Computed values

We ran r2SCAN+rVV10 on triclinic C13H9F2NO (#2) and found that its C11 is 27.5 GPa, its C12 is 13.0 GPa, its C13 is 7.2 GPa, its C22 is 17.9 GPa, its C23 is 8.8 GPa and its C33 is 53.9 GPa. When monoclinic CrPd6Au5 (#10) is calculated with DFT-r2SCAN, the C11 is 243 GPa, the C12 is 146 GPa, the C13 is 111 GPa, the C22 is 216 GPa, the C23 is 132 GPa and the C33 is 254 GPa. We ran DFT-r2SCAN on tetragonal HfTiRu2 (#123) and found that its C11 is 422 GPa, its C12 is 108 GPa, its C13 is 118 GPa, its C33 is 423 GPa, its C44 is 86.5 GPa and its C66 is 86.4 GPa. When triclinic Ca3MgFe2(CO3)6 (#2) is calculated with r2SCAN+U, the C45 is -0.6 GPa, the C46 is 13.7 GPa and the C56 is -18.6 GPa. When monoclinic YFeGe2O7 (#12) is calculated with r2SCAN+U, the C46 is -28.6 GPa. We ran DFT-r2SCAN on BaGa7 (C2/m) (remark: elastically unstable) and found that its C44 is -1.0 GPa, its C55 is 21.7 GPa, its C66 is 15.1 GPa, its C15 is 12.3 GPa, its C25 is -2.6 GPa and its C35 is -3.7 GPa. When monoclinic C5H11NNiO7S (#4) is calculated with r2SCAN+rVV10, the C11 is 37.3 GPa, the C12 is 25.7 GPa, the C13 is 25.0 GPa, the C22 is 37.2 GPa, the C23 is 17.0 GPa and the C33 is 34.7 GPa. When SrSb (P-62m) is calculated with r2SCAN+rVV10, the C11 is 63.0 GPa, the C12 is 28.3 GPa, the C13 is 18.7 GPa, the C33 is 66.2 GPa and the C44 is 23.5 GPa. We ran DFT-r2SCAN on orthorhombic Pr2Ni2Sn (#71) and found that its C11 is 125 GPa, its C12 is 68.4 GPa, its C13 is 83.4 GPa, its C22 is 109 GPa, its C23 is 55.5 GPa and its C33 is 105 GPa. When tetragonal ErIr2Si2 (#139) is calculated with DFT-r2SCAN, the C11 is 339 GPa, the C12 is 152 GPa, the C13 is 110 GPa, the C33 is 333 GPa, the C44 is 106 GPa and the C66 is 157 GPa. We ran DFT-r2SCAN on hexagonal Li3Zn2Sn4 (#194) and found that its C11 is 91.1 GPa, its C12 is 33.3 GPa, its C13 is 18.0 GPa, its C33 is 94.3 GPa and its C44 is 26.4 GPa. We ran DFT-r2SCAN on monoclinic Hf2Zr2Co2In5 (#10) and found that its C46 is 2.0 GPa. We ran DFT-r2SCAN on orthorhombic La8ScIn2 (#71) and found that its C44 is 12.2 GPa, its C55 is 16.6 GPa and its C66 is 23.4 GPa. We ran r2SCAN+rVV10 on CuC3N7H4 (P-1) and found that its C45 is -4.6 GPa, its C46 is -3.3 GPa and its C56 is 0.3 GPa. When tetragonal CaSc2Mg3 (#123) is calculated with DFT-r2SCAN, the C11 is 56.0 GPa, the C12 is 34.4 GPa, the C13 is 33.2 GPa, the C33 is 53.2 GPa, the C44 is 42.8 GPa and the C66 is 46.8 GPa. When monoclinic perovskite BiMnO3 (#15) is calculated with r2SCAN+U, the C46 is 1.3 GPa. We ran DFT-r2SCAN on monoclinic WRhIr (#11) and found that its C44 is 178 GPa, its C55 is 176 GPa, its C66 is 151 GPa, its C15 is -13.4 GPa, its C25 is 9.2 GPa and its C35 is -3.3 GPa. When orthorhombic CaSc3Se4 (#65) is calculated with DFT-r2SCAN, the C11 is 133 GPa, the C12 is 24.1 GPa, the C13 is 74.6 GPa, the C22 is 184 GPa, the C23 is 23.4 GPa and the C33 is 133 GPa. When rhombohedral CoNiSi4 (#166) is calculated with DFT-r2SCAN, the C11 is 325 GPa, the C12 is 131 GPa, the C13 is 109 GPa, the C33 is 347 GPa, the C44 is 76.5 GPa and the C14 is -28.3 GPa. When orthorhombic Ag2Au (#71) is calculated with DFT-r2SCAN, the C11 is 175 GPa, the C12 is 106 GPa, the C13 is 80.0 GPa, the C22 is 143 GPa, the C23 is 106 GPa and the C33 is 171 GPa. When orthorhombic SrZr4N6 (#63) is calculated with DFT-r2SCAN, the C44 is 118 GPa, the C55 is 82.9 GPa and the C66 is 98.3 GPa. We ran DFT-r2SCAN on orthorhombic Zr4CuO2 (#63) and found that its C11 is 251 GPa, its C12 is 143 GPa, its C13 is 123 GPa, its C22 is 245 GPa, its C23 is 113 GPa and its C33 is 298 GPa. When tetragonal Zr5Fe2Pt (#140) is calculated with DFT-r2SCAN, the C11 is 154 GPa, the C12 is 86.1 GPa, the C13 is 115 GPa, the C33 is 127 GPa, the C44 is 25.6 GPa and the C66 is 6.4 GPa. When Mg4Ag2Al (R-3m) is calculated with DFT-r2SCAN, the C11 is 96.4 GPa, the C12 is 54.8 GPa, the C13 is 28.3 GPa, the C33 is 81.2 GPa, the C44 is 18.8 GPa and the C14 is -15.1 GPa. When orthorhombic AuIn (#63) is calculated with DFT-r2SCAN, the C44 is 37.4 GPa, the C55 is 37.1 GPa and the C66 is 5.2 GPa. We ran DFT-r2SCAN on triclinic Sr(IO3)2 (#2) and found that its C11 is 64.3 GPa, its C12 is 22.2 GPa, its C13 is 23.4 GPa, its C22 is 68.6 GPa, its C23 is 18.6 GPa and its C33 is 79.8 GPa. We ran DFT-r2SCAN on orthorhombic ScMgNi (#63) and found that its C11 is 99.5 GPa, its C12 is 33.7 GPa, its C13 is 66.0 GPa, its C22 is 87.3 GPa, its C23 is 56.5 GPa and its C33 is 86.5 GPa. When orthorhombic Ba3In2Si3 (#63) is calculated with DFT-r2SCAN, the C44 is 22.4 GPa, the C55 is 30.0 GPa and the C66 is 18.6 GPa. When monoclinic BaLaGaO4 (#11) is calculated with DFT-r2SCAN (remark: elastically unstable), the C46 is -7.2 GPa. We ran r2SCAN+U on triclinic Ag2Co3(P2O7)2 (#2) and found that its C44 is 25.9 GPa, its C55 is 38.8 GPa, its C66 is 49.4 GPa, its C14 is 5.1 GPa, its C15 is -11.6 GPa and its C16 is 5.1 GPa. When triclinic C4H12O14P2Zn (#2) is calculated with r2SCAN+rVV10, the C45 is -3.2 GPa, the C46 is 0.1 GPa and the C56 is 7.2 GPa. When MgIrPdZn (Pmmm) is calculated with DFT-r2SCAN, the C11 is 220 GPa, the C12 is 142 GPa, the C13 is 124 GPa, the C22 is 275 GPa, the C23 is 85.3 GPa and the C33 is 268 GPa.